DFT results

Task: estimate the B3LYP-D3(BJ) energies with OrbMol vibrations in transition-state theory and a hole-coating simulation result for Me3SiNHMe at 200 °C.
Answer: log10 of the fractional coverage of the slower surface -9.10